Relaxed structures from a DFT study of these cases:
- an S vacancy with added F near the interface of h-BN on monolayer MoS2
- an S vacancy near the interface of h-BN on monolayer MoS2

They can include metastable forms and reference structures, such as a clean host or a free molecule. Learned potentials proposed many of the starting structures, and made any amorphous part.

A periodic cell (B126FMo26N126S51, charge -4, net moment 1 μB), relaxed in r2SCAN+rVV10:
330
Lattice="11.4384 0 0 0 19.8119 0 0 0 16.3476" pbc="T T T"
S 7.534 2.772 1.44
S 8.431 19.48 1.446
S 5.357 0.466 1.501
S 2.252 1.217 1.547
S 10.672 1.993 1.481
S 4.465 3.513 1.501
S 9.792 5.033 1.517
S 6.687 5.801 1.517
S 3.605 6.555 1.524
S 5.811 8.842 1.547
S 7.128 14.178 1.549
S 9.33 16.461 1.531
S 6.237 17.221 1.524
S 3.156 17.988 1.543
S 0.108 18.765 1.521
S 1.371 4.262 1.553
S 0.517 7.315 1.551
S 8.898 8.066 1.556
S 2.725 9.605 1.557
S 11.084 10.37 1.563
S 8.012 11.127 1.56
S 4.929 11.895 1.561
S 1.847 12.667 1.564
S 10.207 13.422 1.559
S 4.044 14.948 1.556
S 0.968 15.725 1.56
Mo 8.875 1.482 2.907
Mo 5.81 2.252 3.035
Mo 8.015 4.51 3.045
Mo 6.694 19.017 3.043
Mo 0.457 0.709 3.088
Mo 2.738 3.004 3.08
Mo 11.014 3.73 3.088
Mo 4.927 5.275 3.066
Mo 1.857 6.054 3.08
Mo 10.207 6.777 3.104
Mo 7.129 7.559 3.089
Mo 4.049 8.32 3.092
Mo 0.968 9.089 3.104
Mo 9.325 9.848 3.106
Mo 6.253 10.617 3.103
Mo 3.166 11.387 3.107
Mo 0.09 12.157 3.109
Mo 8.446 12.917 3.103
Mo 5.375 13.682 3.103
Mo 2.284 14.451 3.108
Mo 10.645 15.211 3.099
Mo 7.566 15.969 3.082
Mo 4.492 16.734 3.092
Mo 1.395 17.512 3.106
Mo 9.766 18.268 3.054
Mo 3.622 19.769 3.067
S 5.388 0.483 4.602
S 2.273 1.212 4.601
F 11.144 2.125 4.639
S 7.647 2.712 4.567
S 4.506 3.5 4.62
S 1.382 4.264 4.604
S 6.694 5.763 4.613
S 3.617 6.534 4.634
S 0.53 7.298 4.646
S 8.884 8.056 4.646
S 5.81 8.826 4.643
S 2.732 9.593 4.646
S 8.009 11.129 4.649
S 4.933 11.895 4.649
S 7.132 14.199 4.644
S 4.053 14.961 4.649
S 9.321 16.501 4.624
S 6.262 17.261 4.627
S 3.172 18.014 4.639
S 8.495 19.602 4.57
S 9.732 4.978 4.667
S 11.085 10.364 4.652
S 1.849 12.666 4.654
S 10.203 13.431 4.652
S 0.96 15.729 4.652
S 0.035 18.783 4.67
B 2.284 0.398 7.925
N 3.647 0.868 7.936
N 1.194 1.34 7.944
B 3.919 2.283 7.92
B 1.466 2.754 7.91
N 2.829 3.226 7.907
B 10.454 3.225 7.943
N 0.377 3.698 7.935
B 5.553 4.169 7.936
B 3.102 4.641 7.909
B 0.65 5.112 7.923
N 4.464 5.114 7.932
N 2.013 5.586 7.934
B 9.637 5.583 7.936
B 7.186 6.056 7.938
N 11 6.057 7.943
N 8.548 6.528 7.945
B 8.821 7.943 7.942
B 8.821 14.548 7.946
B 3.102 17.85 7.93
N 2.012 18.794 7.943
N 6.099 0.396 8.004
B 11.271 0.869 7.959
B 8.822 1.34 7.998
B 6.371 1.811 7.983
N 10.182 1.811 7.972
N 7.732 2.282 8.012
N 5.282 2.754 7.957
B 8.004 3.696 7.969
N 9.365 4.168 7.972
N 6.915 4.641 7.96
B 4.736 6.529 7.953
B 2.285 7 7.973
N 6.097 7.001 7.962
N 3.647 7.473 8.004
B 11.273 7.471 7.96
N 1.196 7.944 8.011
B 6.369 8.416 7.976
N 10.184 8.415 7.97
B 3.918 8.887 8.039
N 7.731 8.888 7.969
B 1.468 9.358 8.044
N 5.28 9.36 8.04
B 10.456 9.83 7.986
N 0.379 10.301 8.046
B 8.003 10.302 7.969
B 5.551 10.774 8.031
N 9.366 10.773 7.979
N 6.913 11.246 8.002
B 0.651 11.716 8.035
B 9.638 12.188 7.967
B 7.186 12.66 7.971
N 11 12.659 8
B 4.734 13.131 8.018
N 8.548 13.132 7.956
B 2.284 13.603 8.02
N 6.096 13.603 7.989
N 3.645 14.074 8.017
B 11.272 14.075 7.973
N 1.195 14.546 7.994
B 6.37 15.019 7.958
N 10.183 15.019 7.96
B 3.918 15.49 7.962
N 7.732 15.492 7.961
B 1.467 15.963 7.956
N 5.281 15.962 7.964
N 2.829 16.433 7.952
B 10.455 16.436 7.966
N 0.378 16.907 7.971
B 8.005 16.908 7.978
B 5.554 17.379 7.96
N 9.366 17.379 8.002
N 6.916 17.85 8.002
B 0.649 18.323 7.959
N 4.465 18.321 7.955
B 9.639 18.795 8.007
B 7.189 19.266 8.008
N 10.999 19.266 8.005
B 4.738 19.737 7.952
N 8.549 19.737 8.037
N 2.83 9.83 8.089
B 3.101 11.245 8.077
N 4.462 11.717 8.072
N 2.012 12.188 8.075
N 2.285 0.398 11.232
B 6.098 0.399 11.23
B 3.647 0.87 11.231
N 11.273 0.87 11.223
B 1.196 1.342 11.226
N 8.822 1.342 11.22
N 6.37 1.814 11.225
B 10.183 1.814 11.221
N 3.919 2.285 11.229
B 7.732 2.285 11.222
N 1.468 2.757 11.226
B 5.281 2.757 11.228
B 2.83 3.228 11.23
N 10.456 3.229 11.222
B 0.379 3.7 11.227
N 8.005 3.701 11.226
N 5.554 4.172 11.233
B 9.367 4.172 11.227
N 3.103 4.644 11.236
B 6.916 4.644 11.234
N 0.651 5.116 11.236
B 4.464 5.115 11.239
B 2.013 5.587 11.242
N 9.639 5.588 11.238
N 7.188 6.059 11.243
B 11 6.059 11.243
N 4.737 6.53 11.249
B 8.55 6.53 11.246
N 5.554 17.38 11.249
B 9.367 17.381 11.246
N 3.103 17.852 11.248
B 6.915 17.852 11.243
N 0.652 18.323 11.241
B 4.464 18.324 11.243
B 2.013 18.796 11.24
N 9.639 18.795 11.234
N 7.187 19.267 11.232
B 11.001 19.267 11.231
N 4.736 19.739 11.234
B 8.549 19.739 11.227
N 2.285 7.002 11.252
B 6.099 7.002 11.251
B 3.647 7.474 11.255
N 11.273 7.474 11.255
B 1.196 7.946 11.258
N 8.822 7.946 11.258
N 6.371 8.417 11.261
B 10.183 8.417 11.261
N 3.92 8.889 11.264
B 7.732 8.889 11.263
N 1.468 9.361 11.267
B 5.282 9.361 11.265
B 2.83 9.832 11.268
N 10.456 9.833 11.269
B 0.379 10.304 11.27
N 8.005 10.304 11.27
N 5.554 10.776 11.271
B 9.367 10.776 11.271
N 3.103 11.248 11.272
B 6.915 11.248 11.271
N 0.651 11.72 11.274
B 4.464 11.72 11.272
B 2.013 12.191 11.273
N 9.639 12.191 11.273
N 7.188 12.663 11.272
B 11.001 12.663 11.273
N 4.737 13.135 11.271
B 8.55 13.135 11.271
N 2.286 13.607 11.271
B 6.098 13.607 11.27
B 3.647 14.079 11.269
N 11.273 14.078 11.27
N 8.822 14.55 11.266
B 1.197 14.55 11.268
N 6.371 15.022 11.264
B 10.184 15.022 11.264
N 3.92 15.494 11.263
B 7.733 15.494 11.261
N 1.469 15.965 11.261
B 5.281 15.966 11.259
B 2.83 16.437 11.257
N 10.456 16.436 11.255
B 0.379 16.909 11.252
N 8.005 16.908 11.251
B 8.822 1.344 14.413
N 10.183 1.816 14.42
N 7.732 2.286 14.415
N 8.55 19.741 14.4
B 2.285 0.402 14.542
N 6.1 0.4 14.455
N 3.648 0.872 14.53
B 11.272 0.874 14.47
N 1.195 1.344 14.502
B 6.372 1.815 14.464
B 3.92 2.287 14.541
B 1.467 2.759 14.535
N 5.282 2.758 14.502
B 10.455 3.229 14.482
N 0.378 3.702 14.513
B 8.004 3.7 14.479
B 5.554 4.173 14.532
N 9.366 4.173 14.485
N 6.916 4.644 14.509
N 4.465 5.117 14.548
B 9.639 5.587 14.547
N 11.001 6.06 14.546
B 4.737 6.533 14.543
B 2.286 7.004 14.532
N 6.098 7.005 14.539
N 3.648 7.477 14.505
N 1.197 7.948 14.51
B 6.37 8.42 14.545
B 3.919 8.892 14.488
B 1.469 9.363 14.493
N 5.281 9.364 14.492
N 2.83 9.835 14.451
N 0.38 10.306 14.5
B 5.552 10.778 14.511
B 3.102 11.249 14.47
N 6.914 11.25 14.545
B 0.652 11.72 14.515
N 4.463 11.722 14.475
N 2.013 12.192 14.477
N 11.001 12.664 14.549
B 4.735 13.136 14.525
B 2.285 13.607 14.525
N 3.646 14.079 14.524
N 1.196 14.551 14.547
N 0.379 16.912 14.546
B 8.005 16.913 14.529
B 5.555 17.383 14.545
N 9.367 17.384 14.498
N 6.917 17.855 14.492
B 0.65 18.328 14.533
N 4.465 18.326 14.541
N 2.013 18.798 14.544
B 9.639 18.799 14.46
B 7.189 19.27 14.455
N 11 19.27 14.463
B 4.738 19.742 14.523
N 2.83 3.23 14.55
B 3.103 4.645 14.563
B 0.651 5.116 14.551
N 2.013 5.59 14.55
B 7.187 6.059 14.552
N 8.549 6.532 14.557
B 11.274 7.475 14.553
B 8.822 7.947 14.579
N 10.184 8.419 14.557
N 7.732 8.892 14.563
B 10.457 9.834 14.555
B 8.004 10.306 14.573
N 9.367 10.778 14.568
B 9.639 12.193 14.581
B 7.186 12.665 14.574
N 8.549 13.136 14.589
N 6.097 13.608 14.552
B 11.273 14.08 14.569
B 8.822 14.553 14.589
B 6.37 15.024 14.572
N 10.184 15.024 14.572
B 3.919 15.495 14.566
N 7.732 15.496 14.566
B 1.468 15.968 14.571
N 5.281 15.967 14.557
N 2.83 16.439 14.568
B 10.455 16.441 14.552
B 3.103 17.855 14.571

A periodic cell (B126FMo26N126S51, charge -3), relaxed in r2SCAN+rVV10:
330
Lattice="11.4384 0 0 0 19.8119 0 0 0 16.3476" pbc="T T T"
S 6.975 2.062 1.421
S 7.894 18.751 1.435
S 1.733 0.497 1.527
S 10.115 1.259 1.5
S 3.932 2.803 1.497
S 0.84 3.543 1.546
S 9.274 4.29 1.542
S 6.153 5.093 1.515
S 3.069 5.847 1.533
S 8.804 15.748 1.532
S 5.704 16.492 1.519
S 2.624 17.271 1.541
S 11.018 18.083 1.549
S 4.821 19.554 1.496
S 11.431 6.596 1.562
S 8.374 7.345 1.565
S 5.279 8.129 1.553
S 2.195 8.893 1.564
S 10.56 9.648 1.57
S 7.484 10.404 1.566
S 4.397 11.173 1.565
S 1.314 11.946 1.569
S 9.68 12.7 1.563
S 6.599 13.453 1.552
S 3.509 14.223 1.557
S 0.434 15.011 1.562
Mo 8.292 0.768 2.878
Mo 5.27 1.534 3.026
Mo 7.469 3.781 3.036
Mo 6.16 18.289 3.033
Mo 11.434 0.063 3.106
Mo 2.202 2.274 3.069
Mo 10.536 2.969 3.101
Mo 4.396 4.564 3.064
Mo 1.324 5.324 3.093
Mo 9.687 6.055 3.115
Mo 6.598 6.845 3.093
Mo 3.52 7.612 3.099
Mo 0.441 8.37 3.114
Mo 8.802 9.132 3.114
Mo 5.72 9.9 3.109
Mo 2.638 10.671 3.113
Mo 10.997 11.433 3.115
Mo 7.92 12.193 3.108
Mo 4.839 12.96 3.106
Mo 1.753 13.734 3.112
Mo 10.114 14.493 3.102
Mo 7.038 15.253 3.082
Mo 3.957 16.012 3.093
Mo 0.872 16.8 3.108
Mo 9.228 17.559 3.052
Mo 3.084 19.055 3.072
S 1.781 0.509 4.627
F 10.568 1.354 4.577
S 7.098 1.99 4.56
S 3.973 2.782 4.611
S 0.87 3.528 4.62
S 9.209 4.229 4.641
S 6.162 5.043 4.61
S 3.091 5.821 4.637
S 5.28 8.111 4.65
S 6.603 13.479 4.646
S 8.794 15.791 4.624
S 5.732 16.542 4.625
S 2.643 17.296 4.644
S 10.957 18.095 4.636
S 7.951 18.895 4.557
S 4.863 19.573 4.592
S 0.006 6.578 4.658
S 8.357 7.336 4.652
S 2.205 8.882 4.655
S 10.56 9.646 4.662
S 7.479 10.408 4.657
S 4.401 11.177 4.656
S 1.317 11.948 4.66
S 9.675 12.713 4.657
S 3.519 14.24 4.652
S 0.427 15.017 4.653
B 4.901 0.151 7.914
N 8.714 0.153 7.9
B 2.449 0.625 7.919
N 6.263 0.624 7.91
N 3.811 1.096 7.917
B 11.437 1.097 7.915
N 1.36 1.569 7.941
B 8.987 1.568 7.916
B 6.536 2.039 7.911
N 10.348 2.04 7.941
B 4.084 2.511 7.916
N 7.898 2.511 7.947
N 5.446 2.983 7.925
B 5.719 4.397 7.942
B 4.901 6.756 7.949
B 10.62 16.662 7.927
N 0.544 17.133 7.94
B 8.168 17.134 7.944
N 9.53 17.605 7.916
N 7.078 18.076 7.947
B 0.816 18.549 7.917
N 2.178 19.02 7.936
B 9.803 19.021 7.893
B 7.352 19.492 7.905
N 11.165 19.493 7.905
B 1.632 2.983 7.964
N 2.994 3.455 7.955
B 10.62 3.454 7.997
N 0.543 3.926 8.024
B 8.17 3.925 7.985
N 9.531 4.397 8.042
B 3.266 4.87 7.96
N 7.081 4.869 7.989
B 0.814 5.34 8.03
N 4.628 5.341 7.952
N 2.176 5.813 8.006
B 7.353 6.283 7.994
N 8.714 6.754 8.042
B 2.448 7.227 7.982
N 6.263 7.227 7.969
N 3.81 7.699 7.958
B 11.436 7.697 8.025
N 1.359 8.17 8.005
B 8.986 8.169 8.009
B 6.535 8.642 7.966
N 10.347 8.641 8.018
B 4.083 9.115 7.961
N 7.896 9.114 7.988
B 1.632 9.586 7.98
N 5.446 9.587 7.971
N 2.994 10.059 7.984
B 10.619 10.057 7.978
N 0.543 10.529 7.982
B 8.168 10.53 7.978
B 5.718 11.003 8
N 9.53 11.001 7.976
B 3.267 11.474 8.01
N 7.079 11.474 8.007
B 0.816 11.945 7.981
N 4.629 11.946 8.042
N 2.178 12.417 8.024
B 9.802 12.417 7.968
B 7.351 12.89 8.017
N 11.165 12.888 7.976
N 8.712 13.361 7.997
B 2.451 13.832 8.036
B -0.001 14.304 7.971
N 1.361 14.774 8.012
B 8.985 14.776 7.975
B 6.534 15.248 8.037
N 10.347 15.246 7.958
N 7.895 15.719 7.999
B 1.633 16.19 7.986
N 2.995 16.661 8.023
B 5.717 17.605 7.98
B 3.267 18.076 7.966
N 4.628 18.548 7.963
B 9.803 5.811 8.05
N 11.164 6.284 8.067
B 4.901 13.361 8.064
N 6.262 13.833 8.068
N 3.812 14.304 8.083
B 4.084 15.719 8.052
N 5.445 16.191 8.051
N 4.901 0.149 11.22
B 8.714 0.149 11.215
N 2.45 0.621 11.222
B 6.263 0.621 11.217
B 3.812 1.093 11.221
N 11.437 1.092 11.217
B 1.36 1.564 11.221
N 8.986 1.564 11.214
N 6.535 2.036 11.218
B 10.348 2.036 11.218
N 4.084 2.508 11.225
B 7.896 2.508 11.219
N 1.633 2.979 11.227
B 5.445 2.979 11.226
B 2.994 3.451 11.232
N 10.62 3.451 11.227
B 0.543 3.923 11.234
N 8.169 3.923 11.23
N 5.718 4.395 11.237
B 9.531 4.394 11.236
N 3.267 4.866 11.243
B 7.079 4.866 11.241
N 0.816 5.338 11.248
B 4.628 5.338 11.247
B 7.897 15.716 11.249
B 5.446 16.188 11.246
B 2.994 16.659 11.245
N 10.62 16.659 11.242
B 0.543 17.131 11.24
N 8.169 17.131 11.234
N 5.718 17.603 11.233
B 9.531 17.603 11.231
N 3.267 18.075 11.233
B 7.08 18.075 11.227
N 0.816 18.546 11.229
B 4.629 18.546 11.228
B 2.178 19.018 11.227
N 9.803 19.018 11.22
N 7.352 19.49 11.217
B 11.165 19.489 11.221
B 2.177 5.809 11.252
N 9.803 5.81 11.251
N 7.352 6.282 11.255
B 11.165 6.281 11.256
N 4.901 6.753 11.26
B 8.714 6.753 11.259
N 2.45 7.225 11.265
B 6.263 7.225 11.263
B 3.811 7.696 11.268
N 11.437 7.697 11.269
B 1.36 8.168 11.271
N 8.986 8.168 11.272
N 6.535 8.64 11.274
B 10.348 8.64 11.274
N 4.084 9.112 11.276
B 7.897 9.112 11.276
N 1.633 9.584 11.279
B 5.446 9.583 11.277
B 2.994 10.055 11.279
N 10.62 10.055 11.28
B 0.543 10.527 11.28
N 8.169 10.527 11.28
N 5.718 10.998 11.279
B 9.531 10.999 11.279
N 3.267 11.47 11.279
B 7.08 11.47 11.277
N 0.816 11.942 11.279
B 4.629 11.942 11.277
B 2.177 12.414 11.277
N 9.803 12.414 11.276
N 7.352 12.885 11.272
B 11.165 12.886 11.274
N 4.901 13.357 11.271
B 8.714 13.357 11.269
N 2.45 13.829 11.27
B 6.263 13.829 11.266
B 3.812 14.301 11.264
N 11.437 14.301 11.265
B 1.36 14.773 11.262
N 8.986 14.772 11.258
N 6.535 15.244 11.254
B 10.348 15.244 11.255
N 4.084 15.716 11.253
N 1.632 16.188 11.25
B 10.619 3.448 14.442
N 0.542 3.921 14.44
N 9.53 4.392 14.426
N 5.444 16.183 14.436
B 4.899 0.145 14.52
N 8.713 0.147 14.51
B 2.448 0.618 14.527
N 6.261 0.617 14.51
N 3.81 1.089 14.525
B 11.436 1.091 14.503
N 1.359 1.562 14.497
B 8.986 1.562 14.485
B 6.535 2.033 14.514
N 10.347 2.034 14.455
B 4.082 2.505 14.53
N 7.897 2.505 14.47
B 1.631 2.977 14.488
N 5.445 2.976 14.518
N 2.992 3.449 14.504
B 8.169 3.919 14.467
B 5.718 4.391 14.529
B 3.265 4.863 14.526
N 7.08 4.862 14.493
B 0.814 5.335 14.47
N 4.627 5.334 14.543
N 2.175 5.807 14.503
B 9.802 5.806 14.461
B 7.352 6.277 14.523
N 11.163 6.278 14.459
N 8.713 6.749 14.491
B 11.435 7.692 14.523
N 1.358 8.164 14.548
B 8.985 8.163 14.544
N 10.346 8.635 14.542
N 4.628 11.94 14.518
N 2.178 12.411 14.537
B 7.35 12.884 14.532
B 4.9 13.355 14.483
N 8.712 13.355 14.55
B 2.45 13.826 14.51
N 6.261 13.826 14.47
N 3.811 14.297 14.455
N 1.361 14.768 14.521
B 8.984 14.77 14.546
B 6.533 15.241 14.47
B 4.083 15.712 14.456
N 7.894 15.713 14.498
B 1.633 16.184 14.521
N 2.994 16.654 14.474
N 0.543 17.127 14.546
B 8.167 17.128 14.517
B 5.716 17.598 14.472
N 9.529 17.599 14.546
B 3.266 18.07 14.502
N 7.077 18.07 14.483
B 0.815 18.543 14.544
N 4.627 18.541 14.483
N 2.177 19.014 14.523
B 9.802 19.015 14.54
B 7.351 19.486 14.512
N 11.164 19.487 14.531
B 4.9 6.749 14.574
B 2.447 7.221 14.553
N 6.262 7.22 14.565
N 3.81 7.693 14.582
B 6.534 8.636 14.585
B 4.083 9.108 14.593
N 7.896 9.107 14.571
B 1.631 9.579 14.583
N 5.445 9.581 14.586
N 2.994 10.052 14.579
B 10.618 10.051 14.587
N 0.542 10.523 14.585
B 8.167 10.524 14.584
B 5.717 10.996 14.561
N 9.529 10.995 14.589
B 3.267 11.468 14.553
N 7.078 11.468 14.553
B 0.816 11.939 14.581
B 9.802 12.411 14.588
N 11.164 12.882 14.579
B 11.437 14.298 14.565
N 10.346 15.241 14.558
B 10.619 16.656 14.561

A periodic cell (B126FMo26N126S51, charge -2, net moment 1 μB), relaxed in r2SCAN+rVV10:
330
Lattice="11.4384 0 0 0 19.8119 0 0 0 16.3476" pbc="T T T"
S 6.886 1.996 1.424
S 7.794 18.679 1.432
S 1.631 0.432 1.526
S 10.02 1.2 1.502
S 3.84 2.737 1.494
S 0.749 3.485 1.539
S 9.185 4.224 1.545
S 6.063 5.025 1.516
S 2.978 5.783 1.53
S 6.498 13.383 1.549
S 8.704 15.676 1.528
S 5.603 16.423 1.517
S 2.525 17.204 1.538
S 10.919 18.015 1.545
S 4.723 19.487 1.493
S 11.337 6.534 1.558
S 8.277 7.28 1.562
S 5.185 8.063 1.55
S 2.099 8.827 1.56
S 10.462 9.583 1.566
S 7.385 10.337 1.562
S 4.298 11.106 1.56
S 1.216 11.879 1.565
S 9.582 12.632 1.559
S 3.409 14.155 1.554
S 0.336 14.943 1.56
Mo 8.201 0.688 2.877
Mo 5.175 1.466 3.025
Mo 7.379 3.716 3.041
Mo 9.128 17.486 3.05
Mo 6.06 18.22 3.034
Mo 2.105 2.217 3.066
Mo 10.466 2.91 3.106
Mo 4.302 4.498 3.064
Mo 1.231 5.265 3.093
Mo 9.594 5.995 3.116
Mo 6.503 6.78 3.094
Mo 3.426 7.548 3.099
Mo 0.343 8.307 3.114
Mo 8.704 9.065 3.114
Mo 5.622 9.834 3.109
Mo 2.54 10.605 3.113
Mo 10.898 11.366 3.115
Mo 7.82 12.124 3.108
Mo 4.739 12.891 3.106
Mo 1.653 13.665 3.111
Mo 10.015 14.424 3.101
Mo 6.938 15.181 3.082
Mo 3.856 15.945 3.093
Mo 0.774 16.733 3.108
Mo 2.985 18.988 3.07
Mo 11.324 19.806 3.104
S 1.677 0.447 4.623
F 10.469 1.315 4.569
S 7.006 1.917 4.558
S 3.878 2.715 4.612
S 0.79 3.473 4.628
S 9.123 4.168 4.642
S 6.069 4.977 4.614
S 2.999 5.758 4.639
S 6.502 13.409 4.649
S 8.695 15.721 4.626
S 5.633 16.472 4.628
S 2.543 17.231 4.646
S 10.855 18.028 4.639
S 7.854 18.821 4.559
S 4.764 19.506 4.593
S 11.35 6.517 4.662
S 8.261 7.271 4.656
S 5.185 8.047 4.653
S 2.109 8.817 4.658
S 10.461 9.581 4.665
S 7.381 10.341 4.66
S 4.303 11.11 4.66
S 1.219 11.881 4.663
S 9.576 12.645 4.659
S 3.419 14.172 4.655
S 0.329 14.949 4.655
B 4.929 0.17 7.925
N 8.742 0.171 7.893
B 2.477 0.643 7.921
N 6.29 0.642 7.912
B 0.026 1.116 7.908
N 3.839 1.114 7.921
N 1.389 1.587 7.936
B 9.015 1.587 7.905
B 6.564 2.058 7.907
N 10.376 2.059 7.929
B 4.112 2.53 7.921
N 7.926 2.53 7.931
N 5.474 3.002 7.92
B 5.747 4.416 7.94
B 10.647 16.681 7.933
N 0.572 17.151 7.936
N 9.557 17.624 7.924
B 0.844 18.568 7.915
N 2.206 19.039 7.934
B 9.831 19.04 7.893
B 7.38 19.511 7.911
N 11.193 19.512 7.897
B 1.66 3.002 7.967
N 3.022 3.474 7.96
B 10.648 3.472 7.99
N 0.571 3.945 8.023
B 8.198 3.944 7.973
N 9.559 4.416 8.029
B 3.294 4.888 7.972
N 7.109 4.888 7.976
B 0.843 5.359 8.041
N 4.656 5.36 7.955
N 2.204 5.832 8.02
B 7.381 6.302 7.99
B 4.928 6.774 7.955
N 8.742 6.773 8.039
B 2.476 7.246 8
N 6.291 7.246 7.966
B 0.026 7.716 8.043
N 3.838 7.718 7.967
N 1.387 8.189 8.021
B 9.014 8.188 8.016
B 6.563 8.661 7.966
N 10.375 8.66 8.031
B 4.111 9.133 7.963
N 7.925 9.132 7.988
B 1.66 9.604 7.99
N 5.473 9.606 7.964
N 3.022 10.077 7.981
B 10.647 10.075 7.992
N 0.571 10.548 7.987
B 8.196 10.548 7.983
B 5.746 11.021 7.992
N 9.558 11.02 7.983
B 3.295 11.493 8
N 7.107 11.493 8.003
B 0.844 11.964 7.98
N 4.657 11.965 8.026
N 2.206 12.436 8.009
B 9.83 12.436 7.976
B 7.379 12.909 8.02
N 11.193 12.907 7.974
N 8.741 13.38 8.003
B 2.479 13.851 8.024
B 0.027 14.323 7.971
N 1.389 14.793 8
B 9.013 14.795 7.988
B 6.562 15.267 8.048
N 10.375 15.265 7.963
N 7.923 15.738 8.014
B 1.662 16.209 7.981
N 3.023 16.68 8.019
B 8.196 17.153 7.961
B 5.746 17.624 7.996
B 3.295 18.095 7.971
N 7.106 18.095 7.962
N 4.656 18.567 7.974
B 9.831 5.83 8.051
N 11.192 6.302 8.076
B 4.929 13.38 8.055
N 6.29 13.852 8.066
N 3.84 14.323 8.07
B 4.112 15.738 8.052
N 5.473 16.209 8.06
N 4.931 0.17 11.219
B 8.743 0.17 11.215
N 2.48 0.641 11.221
B 6.293 0.641 11.216
N 0.029 1.113 11.217
B 3.841 1.113 11.221
B 1.39 1.584 11.221
N 9.016 1.585 11.214
N 6.565 2.056 11.217
B 10.378 2.056 11.219
N 4.114 2.528 11.224
B 7.926 2.528 11.219
N 1.663 2.999 11.228
B 5.475 2.999 11.225
B 3.024 3.471 11.232
N 10.65 3.471 11.228
B 0.573 3.943 11.234
N 8.199 3.943 11.231
N 5.748 4.415 11.237
B 9.561 4.415 11.236
N 3.297 4.886 11.243
B 7.109 4.886 11.241
N 0.846 5.358 11.248
B 4.658 5.358 11.247
B 7.927 15.736 11.248
N 1.662 16.208 11.25
B 5.476 16.208 11.246
B 3.024 16.68 11.245
N 10.65 16.679 11.242
B 0.573 17.151 11.24
N 8.199 17.151 11.234
N 5.748 17.623 11.232
B 9.56 17.623 11.231
N 3.297 18.095 11.232
B 7.11 18.095 11.226
N 0.846 18.566 11.228
B 4.659 18.566 11.227
B 2.207 19.038 11.227
N 9.833 19.038 11.22
N 7.382 19.51 11.216
B 11.195 19.51 11.221
B 2.207 5.83 11.253
N 9.833 5.83 11.252
N 7.382 6.302 11.256
B 11.195 6.301 11.257
N 4.931 6.773 11.26
B 8.744 6.773 11.26
N 2.48 7.245 11.265
B 6.293 7.245 11.264
N 0.029 7.717 11.27
B 3.841 7.717 11.268
B 1.39 8.188 11.272
N 9.016 8.189 11.273
N 6.565 8.66 11.274
B 10.378 8.66 11.275
N 4.114 9.132 11.277
B 7.927 9.132 11.276
N 1.663 9.604 11.279
B 5.476 9.604 11.278
B 3.024 10.075 11.279
N 10.65 10.075 11.281
B 0.573 10.547 11.281
N 8.199 10.547 11.28
N 5.748 11.019 11.28
B 9.561 11.019 11.28
N 3.297 11.491 11.28
B 7.11 11.491 11.278
N 0.846 11.962 11.28
B 4.659 11.962 11.277
B 2.207 12.434 11.277
N 9.833 12.434 11.277
N 7.382 12.905 11.273
B 11.195 12.906 11.274
N 4.931 13.377 11.271
B 8.744 13.377 11.27
N 2.479 13.849 11.27
B 6.293 13.849 11.266
N 0.028 14.321 11.266
B 3.841 14.321 11.265
B 1.39 14.793 11.262
N 9.016 14.792 11.259
N 6.565 15.264 11.254
B 10.377 15.264 11.255
N 4.114 15.736 11.252
N 0.574 3.943 14.442
N 9.562 4.414 14.44
N 5.476 16.206 14.427
B 4.931 0.167 14.507
N 8.744 0.169 14.515
B 2.48 0.64 14.523
N 6.293 0.639 14.504
B 0.029 1.113 14.511
N 3.842 1.111 14.518
N 1.391 1.584 14.503
B 9.017 1.584 14.497
B 6.566 2.055 14.516
N 10.379 2.056 14.472
B 4.114 2.527 14.522
N 7.928 2.527 14.487
B 1.662 2.999 14.485
N 5.476 2.998 14.519
N 3.024 3.471 14.497
B 10.651 3.471 14.451
B 8.201 3.942 14.481
B 5.749 4.413 14.53
B 3.296 4.885 14.513
N 7.111 4.885 14.506
B 0.845 5.357 14.46
N 4.658 5.357 14.538
N 2.207 5.829 14.488
B 9.834 5.828 14.461
B 7.383 6.299 14.528
N 11.195 6.301 14.451
N 8.745 6.771 14.494
B 2.479 7.243 14.536
B 0.028 7.714 14.507
N 1.389 8.187 14.532
B 9.017 8.185 14.537
N 10.378 8.658 14.53
N 4.66 11.962 14.536
B 7.382 12.906 14.53
B 4.932 13.377 14.493
N 8.743 13.377 14.544
B 2.482 13.848 14.523
N 6.293 13.848 14.473
N 3.843 14.319 14.469
N 1.392 14.791 14.533
B 9.015 14.793 14.534
B 6.565 15.264 14.46
B 4.115 15.734 14.457
N 7.926 15.735 14.482
B 1.664 16.206 14.525
N 3.026 16.677 14.477
N 0.575 17.149 14.549
B 8.198 17.15 14.498
B 5.748 17.621 14.454
N 9.56 17.622 14.537
B 3.298 18.092 14.495
N 7.109 18.093 14.464
B 0.847 18.565 14.546
N 4.659 18.564 14.47
N 2.209 19.036 14.524
B 9.833 19.037 14.538
B 7.382 19.508 14.502
N 11.196 19.509 14.54
B 4.931 6.771 14.568
N 6.294 7.242 14.569
N 3.841 7.715 14.574
B 6.566 8.658 14.587
B 4.114 9.13 14.592
N 7.928 9.13 14.572
B 1.663 9.601 14.573
N 5.476 9.603 14.595
N 3.025 10.074 14.583
B 10.65 10.073 14.575
N 0.574 10.545 14.58
B 8.199 10.546 14.581
B 5.749 11.018 14.569
N 9.561 11.017 14.583
B 3.298 11.49 14.564
N 7.11 11.49 14.559
B 0.847 11.961 14.584
N 2.209 12.433 14.553
B 9.833 12.434 14.582
N 11.196 12.905 14.582
B 0.03 14.32 14.566
N 10.378 15.263 14.554
B 10.65 16.679 14.555
